Calculated properties

Si0.5Ge0.5(100)-2×1 capped with one H per dimer atom, etch step (*Ge)2(*SiH)GeH + Cl2(g) → (*Ge)2GeHCl + *SiHCl (Cl2 breaking the Ge-Si dimer bond), periodic surface cell, 1.22 nm² in area | r2SCAN+rVV10 (remark: one random arrangement of the alloy) | Ge-Cl separation at the saddle point (bond formed in the reaction) 2.73 Å | Si-Cl separation at the saddle point (bond formed in the reaction) 4.67 Å | Cl-Cl distance at the transition state, a bond that the reaction breaks 2.26 Å | r(Ge-Si) at the TS, bond broken 2.71 Å | lower bound on ν‡, the imaginary frequency at the saddle point 120 cm⁻¹
the gas-phase ion-pair formation e⁻ + Ga(dmae) → Ga⁺ + dmae⁻ + e⁻, dmae: 2-dimethylaminoethoxo | ωB97M-V//ωB97X-D3(BJ) (remark: not checked against measurements) | minimum energy thermochemically required for the reaction at 0 K 8.57 eV